Computed values

r²SCAN with spin–orbit coupling run on AgLaBaTe2Se (Cmcm) finished: thermopower S (undoped, T = 600 K) = -80 uV/K, thermopower S (undoped, T = 900 K) = -89 uV/K
r²SCAN with spin–orbit coupling run on ferroelectric lithium niobate (R3c), free carriers (electrons) finished: S at carrier concentration 1e+18 cm⁻³ and T = 600 K = -820 uV/K, S at carrier concentration 1e+19 cm⁻³ and T = 600 K = -622 uV/K, S at carrier concentration 1e+20 cm⁻³ and T = 600 K = -424 uV/K, S at carrier concentration 1e+21 cm⁻³ and T = 600 K = -229 uV/K
r2SCAN meta-GGA run on Ga2NiSm (Cmmm) finished: rms vibrational amplitude of Ga in the a direction at 298 K = 0.082 Å, square root of the b-axis mean-square displacement of Ga at 298 K = 0.078 Å, root-mean-square displacement of gallium along the c axis at 298 K = 0.103 Å
r2SCAN meta-GGA run on orthorhombic magnesium germanium nitride, T/K = 600 finished: frequency below which phonons contribute 50% of κL = 92 cm^-1, frequency below which phonons contribute 90% of κL = 235 cm^-1